Calculated properties

optB86b-vdW on r²SCAN geometries run on MoP (space group P-6m2, No. 187), Pd_i diffusion (remark: not checked against measurements) finished: activation energy for migration in the [001] direction = 1.83 eV, activation energy for migration in three dimensions = 1.87 eV, solution energy at the highest saddle point, relative to bulk Pd = 6.84 eV
PBEsol run on theta-Al2O3, Br_i diffusion, path: the lowest for long-range travel along one line, charge +1 (remark: not checked against measurements) finished: migration energy ΔEm = 0.30 eV, pressure derivative of the migration barrier, dE_m/dP = 2.3 Å^3, ∂Em/∂ε_biax in the (001) plane, tensile strain positive = -176 meV/%, strain derivative of the migration barrier for uniaxial stress along [100] (tensile strain positive) = -55 meV/%
PBEsol on r²SCAN geometries run on AlTi2N (space group P63/mmc, No. 194), Ta diffusion by exchange with a vacancy, substitutional on the Al site, paired with V_Al (remark: not checked against measurements; activation energies built on it missed their lab check) finished: migration barrier within the (001) plane = 0.91 eV, highest transition-state energy among the impurity hops, referenced to the ground-state impurity–vacancy complex = 0.86 eV
RPBE on r²SCAN geometries run on NbC (space group Fm-3m), Ge migration by the interstitial mechanism (remark: not checked against measurements; the ideal crystal is unstable in this method) finished: activation energy for migration in three dimensions = 3.38 eV, solution energy at the highest saddle point, relative to bulk Ge = 10.97 eV, energy of the true interstitial relative to the lowest-energy configuration, in which it occupies a host site = 1.16 eV, direct interstitial hopping barrier (no intermediate substitutional configuration) = 2.22 eV
RPBE on r²SCAN geometries run on TaTiN2 (space group I41/amd, No. 141), Mn_i diffusion, alloy with an ordered atomic arrangement (remark: not checked against measurements) finished: activation energy for migration in the [100] direction = 0.69 eV, activation energy for migration in three dimensions = 0.77 eV, solution energy at the highest saddle point, relative to bulk Mn = 6.20 eV
PBEsol on r²SCAN geometries run on CoSi2 (space group Fm-3m, No. 225), K diffusion by exchange with a vacancy, substitutional on the Si site, paired with V_Si (remark: not checked against measurements; an upper bound; activation energies built on it missed their lab check) finished: activation energy for migration in three dimensions = 3.39 eV
optB86b-vdW on r²SCAN geometries run on AlIr (space group Pm-3m, No. 221), Ge diffusion by exchange with a vacancy, substitutional on the Al site, paired with V_Al (remark: not checked against measurements; an upper bound; activation energies built on it missed their lab check) finished: activation energy for migration in three dimensions = 2.26 eV, highest transition-state energy among the impurity hops, referenced to the ground-state impurity–vacancy complex = 1.43 eV
r²SCAN run on NiSi2 (space group Fm-3m, No. 225), Cu_i diffusion (remark: not checked against measurements) finished: activation energy for migration in three dimensions = 1.34 eV, solution energy at the highest saddle point, relative to bulk Cu = 3.78 eV
RPBE run on rock-salt TaC (space group Fm-3m), F migration by the interstitial mechanism, path: the lowest for long-range travel (remark: not checked against measurements) finished: migration energy ΔEm = 1.18 eV, pressure derivative of the migration barrier, dE_m/dP = 0.8 Å^3, ∂Em/∂ε_biax in the (001) plane, tensile strain positive = -26 meV/%, strain derivative of the migration barrier for uniaxial stress along [100] (tensile strain positive) = -11 meV/%
r²SCAN run on Mo2C (space group Pbcn, No. 60), Ga diffusion by exchange with a vacancy, replacing molybdenum, paired with a molybdenum vacancy, with a < c < b (remark: not checked against measurements; activation energies built on it missed their lab check) finished: migration barrier within the (010) plane = 2.99 eV, upper bound on the migration barrier for three-dimensional diffusion = 3.10 eV, highest transition-state energy among the impurity hops, referenced to the ground-state impurity–vacancy complex = 0.78 eV
optB86b-vdW on r²SCAN geometries run on HfC (space group Fm-3m, No. 225), Ni diffusion by exchange with a vacancy, substitutional on the Hf site, paired with V_Hf (remark: not checked against measurements; a lower path may be missing; activation energies built on it missed their lab check) finished: activation energy for migration in three dimensions = 4.71 eV, highest transition-state energy among the impurity hops, referenced to the ground-state impurity–vacancy complex = 3.25 eV
RPBE on r²SCAN geometries run on Re (space group P63/mmc), La migration by the vacancy mechanism, on Re's site, paired with a vacancy of Re (remark: not checked against measurements) finished: activation energy for migration in three dimensions = 2.49 eV, highest transition-state energy among the impurity hops, referenced to the ground-state impurity–vacancy complex = 2.49 eV